- C5H6N2O2 (Ibam): r²SCAN+rVV10 electrons per atom (filled shells, N 2p) 3.4, band centre from the valence band top (filled shells, N 2p) -5.55 eV